{"formula": "Si(110), with one H on each top Si atom", "case": "etch step (*Si)(*SiH)2SiCl + H2O(g) → (*Si)(*SiH)SiCl(OH) + *SiH2 (H2O breaking the Si-Si chain bond), 1.25 nm² cell", "xc": "transition-state theory on HSE06-D3(BJ)//r2SCAN+rVV10 with a CCSD(T) cluster correction", "remark": "r2SCAN+rVV10 missed its lab check on barriers", "log10 of the rate of crossing the barrier in s⁻¹ (from the gas at 1 Torr, per free site, 25 °C)": -40.7, "log10 of the rate of crossing the barrier in s⁻¹ (from the gas at 1 Torr, per free site, 250 °C)": -22.2, "log10 of the rate of crossing the barrier in s⁻¹ (from the gas at 1 Torr, per free site, 600 °C)": -12.1, "log10 of the rate constant of crossing the barrier in s⁻¹ (from the adsorbed state, 25 °C)": -34.5}
{"formula": "Si0.5Ge0.5(100)-(2×1) slab with every dimer atom bonded to a single H", "case": "etch step (*Si)2(*SiH)GeH + H2O(g) → (*Si)(*SiH)GeH(OH) + *SiH (H2O breaking the Ge-Si back bond), Ge site with initial d(Ge–H) = 1.54 Å and d(Ge–Si) = 2.40, 2.41, 2.44 Å, 1.22 nm² supercell", "xc": "transition-state theory on HSE06-D3(BJ)//r2SCAN+rVV10", "remark": "r2SCAN+rVV10 missed its lab check on barriers; one random arrangement of the alloy", "log10 of the rate of crossing the barrier in s⁻¹ (from the gas at 1 Torr, per free site, 25 °C)": -24.9, "log10 of the rate of crossing the barrier in s⁻¹ (from the gas at 1 Torr, per free site, 250 °C)": -13.2, "log10 of the rate of crossing the barrier in s⁻¹ (from the gas at 1 Torr, per free site, 600 °C)": -6.9, "log10 of the rate constant of crossing the barrier in s⁻¹ (from the adsorbed state, 25 °C)": -18.6, "log10 of the rate constant of crossing the barrier in s⁻¹ (from the adsorbed state, 250 °C)": -5.8}
{"formula": "amorphous HfO2 with 6.7 F per nm²", "case": "ligand transfer F* + TiCl4 → Cl* + TiFCl3, which hands Cl to a top Hf atom (originally bonded to 5 F and 1 O), 1.19 nm² cell", "xc": "transition-state theory on rev-vdW-DF2//r2SCAN+rVV10", "remark": "r2SCAN+rVV10 missed its lab check on barriers; a higher saddle may lie on the way; a lower path may exist; much of the barrier may be the way back from a partly reacted state; one patch of a glass that a learned potential made; the barrier may be largely the molecule's release from another site; the products lie above the transition state; the surface is metastable, as it has a lower form; this method's largest rise lies between other states", "log10 of the rate of crossing the barrier in s⁻¹ (from the gas at 1 Torr, per free site, 150 °C)": 2.7, "log10 of the rate of crossing the barrier in s⁻¹ (from the gas at 1 Torr, per free site, 250 °C)": 2.4, "log10 of the rate of crossing the barrier in s⁻¹ (from the gas at 1 Torr, per free site, 350 °C)": 2.2}
{"formula": "unpassivated β-Si3N4 (10-10) surface", "case": "etch step CH3Cl(g) → CH3 (on 1 N) + Cl (on 1 Si), with the surface's N-Si parted (CH3Cl breaking its C-Cl bond), periodic slab with a lateral area of 1.32 nm²", "xc": "transition-state theory on HSE06-D3(BJ)//r2SCAN+rVV10", "remark": "not checked against measurements", "log10 of the rate of crossing the barrier in s⁻¹ (from the gas at 1 Torr, per free site, 600 °C)": 4.4, "log10 of the rate constant of crossing the barrier in s⁻¹ (from the adsorbed state, 25 °C)": 0.8, "log10 of the rate constant of crossing the barrier in s⁻¹ (from the adsorbed state, 250 °C)": 5.6, "log10 of the rate constant of crossing the barrier in s⁻¹ (from the adsorbed state, 600 °C)": 8.2}